CCSD(T)//ωB97X-D3(BJ) predicts that the gas-phase dissociative ionization e⁻ + nBu → CH3CH2CH2CH + H⁺ + 2 e⁻ (parent molecule: butyl radical) (remark: not checked against measurements; a ground state's spin is unsure) has a thermochemical threshold energy at 0 K of 18.18 eV.
r2SCAN + T-matrix and Boltzmann transport gives nitrogen incorporated on the oxygen sublattice in α-gallium oxide [R-3c] (charge -1, no free-carrier scattering, 1e20 defects/cm³) (remark: this method missed its lab check on dopants that give free carriers; the defect's scattering is probably a little low) a mean phonon-defect scattering rate (1.5 THz) of 0.11 ns⁻¹, a mean phonon-defect scattering rate (2 THz) of 0.44 ns⁻¹, a mean phonon-defect scattering rate (3 THz) of 5.4 ns⁻¹, a mean phonon-defect scattering rate (4 THz) of 28 ns⁻¹, a mean phonon-defect scattering rate (6 THz) of 21 ns⁻¹ and a mean phonon-defect scattering rate (8 THz) of 42 ns⁻¹.
CCSD(T)//ωB97X-D3(BJ) gives the gas-phase reaction WF6 + Si(NH2)4 → W(NH2)F5 + SiF(NH2)3 (second reactant: a molecular model of an amino group; surface modeled: silicon nitride) (remark: not checked against measurements) a reaction enthalpy at 298 K of -57.2 kJ/mol.
DFT (r2SCAN) predicts that an O atom (bonded to 2 In and 2 Zn; 2.66 Å from the defect) at an O vacancy holding one H (charge +1; as H on metal; the missing O was bonded to 3 In and 1 Zn; nearest metals Zn at 1.9 Å, In at 2.2 Å, In at 2.4 Å, In at 2.6 Å and In at 3.5 Å) in amorphous InGaZnO_x (In/Ga/Zn molar ratio 2/1/1) (remark: not checked against measurements; a learned potential made the glass; without the cell's charged background, about 0.2 eV higher per unit of positive charge; with the core hole its sign may differ) has an initial-state O 1s binding-energy shift (relative to its element's mean in the defect-free film) of 0.71 eV and an initial-state O 1s binding-energy shift (relative to the same atom without the defect) of 0.04 eV.
DFT (r2SCAN) predicts that Sc-site Cl at the [001] symmetric tilt Σ5 (210) boundary in the L1₂ intermetallic Al3Sc (substituting on the most compressed Sc site, one solute atom per 1.12 nm²) (remark: not checked against measurements; the solute relaxes over 1 Å off that site) has a segregation energy from a substitutional site in bulk Al3Sc (negative if bound) of -1.09 eV.
B2GP-PLYP-D3(BJ)//ωB97X-D3(BJ) gives gaseous NHF2 (name: difluoroamine) (remark: not checked against measurements) an adiabatic ionization energy of 11.15 eV, an adiabatic electron affinity (the anion is in loosely held pieces) of 2.00 eV and an anion vertical detachment energy (the anion is in loosely held pieces) of 4.43 eV.
DFT (r2SCAN) predicts that polar orthorhombic (Pca21) ZrO2 with Y on 6.25% of the cation sites and compensating vacancies on 1.56% of the O sites (clamped to the polar phase's (111) plane at +2% biaxial strain, in its own lowest orientation, one quasi-random Zr30Y2O63 cell) (remark: not checked against measurements) has a shortest edge of the pseudocubic cell of 5.131 Å, a middle edge of the pseudocubic cell of 5.156 Å and a longest edge of the pseudocubic cell of 5.336 Å.
ωB97M-V//ωB97X-D3(BJ) gives gaseous ZnEt(iPr) (name: ethyl(isopropyl)zinc) (remark: more diffuse functions might bind the anion more; the ion is at best metastable) a Zn 4s share of the extra electron's orbital in the relaxed anion of 28 %, a C 2p share of the extra electron's orbital in the relaxed anion of 13 %, a C 2s share of the extra electron's orbital in the relaxed anion of 7 %, a share of the extra electron's orbital in the relaxed anion that lies outside the free atoms' occupied shells of 50 % and a root-mean-square radius of the extra electron's orbital in the relaxed anion of 3.0 Å.